Calculated properties

## CdMg3Te4 (P-43m, #215), substitutional Al on the Mg site (Al_Mg), chemically ordered alloy
r2SCAN+rVV10 results
remark: this charge state isn't settled
nearest-neighbor Al-Te distance (charge state 0): 2.82 Å
off-centre displacement of the Al atom at charge 0: 0.02 Å
nearest-neighbor Al-Te distance (charge state -1): 2.79 Å
off-centre displacement of the Al atom at charge -1: 1.88 Å